Computed values

FeCo6Ni5 (space group Immm) / PET-OMat-S (machine-learned potential) / formation energy from the elements: 0.00 eV/atom
Pb2Ta2O7 (space group C2/m) / WC (remark: doubtful: it includes the strain energy of another functional's geometry) / formation energy from the elements: -2.27 eV/atom
HgZn4Te5 (space group Imm2) / HSE06 / formation energy from the elements: -0.54 eV/atom
Hf3ZrS8 (space group R-3m) / r2SCAN+rVV10 (remark: doubtful: it includes the strain energy of another functional's geometry) / formation energy from the elements: -1.87 eV/atom
BaAl2Te4 (space group P4/nbm) / MACE-MPA-0 (machine-learned potential) / formation energy from the elements: -0.93 eV/atom
Sn5BiSb4 (space group I4/mmm) / PBEsol / formation energy from the elements: -0.01 eV/atom
W3RuIr2 (space group P4/mmm) / SevenNet-l3i5 (machine-learned potential) / formation energy from the elements: -0.14 eV/atom
Sc4Pd2AuIn (space group R-3m) / PBEsol / formation energy from the elements: -0.76 eV/atom
V3Cr6Mo3Ge4 (space group P1) / r2SCAN / formation energy from the elements: -0.11 eV/atom
NaLiBe2As2 (space group P-3m1) / HSE06 / formation energy from the elements: -0.52 eV/atom
Sc3Zr (space group Pmmn) / LDA (remark: doubtful: it includes the strain energy of another functional's geometry) / formation energy from the elements: 0.03 eV/atom
Ir2Ni10Cu3Au (space group Pmmm) / r2SCAN (remark: doubtful: it includes the strain energy of another functional's geometry) / formation energy from the elements: 0.08 eV/atom
ScZrRh2 (space group Fm-3m) / PET-OMat-S (machine-learned potential) / formation energy from the elements: -0.89 eV/atom
ZnSnPBi (space group Cc) / PET-MAD-S 1.6 (machine-learned potential) / formation energy from the elements: -0.08 eV/atom
Ba8LaYO10 (space group P4) / r2SCAN / formation energy from the elements: -2.89 eV/atom
CoNi5 (space group Cmmm) / r2SCAN+rVV10 / formation energy from the elements: 0.00 eV/atom
PbZnO2 (space group P4mm), two-dimensional structure, layer number N = 1 / r2SCAN+rVV10 / formation energy from the elements: -1.24 eV/atom
Cd2Ge2P3As (space group C2) / PET-OMat-S+D3(BJ) (machine-learned potential) / formation energy from the elements: -0.06 eV/atom
Ti8Cd2CuAg (space group Pmm2) / PBEsol / formation energy from the elements: -0.07 eV/atom
Cs2Li3Br5 (space group C2/m) / HSE06 / formation energy from the elements: -1.82 eV/atom
Pd6ZnIn5 (space group C2/m) / r2SCAN+SOC (remark: doubtful: it includes the strain energy of another functional's geometry) / formation energy from the elements: -0.56 eV/atom
MoMnFeAl (space group F-43m) / r2SCAN / formation energy from the elements: -0.06 eV/atom
LaPt4CuGa2 (space group R-3m) / HSE06 (remark: doubtful: it includes the strain energy of another functional's geometry) / formation energy from the elements: -0.86 eV/atom
Ba2LaTaO6 (space group C2/m) / MACE-MPA-0+D3(BJ) (machine-learned potential) / formation energy from the elements: -3.33 eV/atom